[r2SCAN] bixbyite In2O3 (Ia-3, cubic), B-for-In substitution, In site of C2 symmetry, charge state +3, 1 unpaired electrons, B displaced off the site: distance of the boron atom from its nominal lattice position = 0.85 Å